Computed values

rhombohedral As4Te3 (R-3m); PET-OMAD-S (machine-learned potential); heat of formation 0.01 eV per atom
CrAl4 (Im-3m); MACE-MPA-0 (machine-learned potential); heat of formation 0.09 eV per atom; vs lab value: CrAl4 (ε): formation enthalpy -85.9 kJ/mol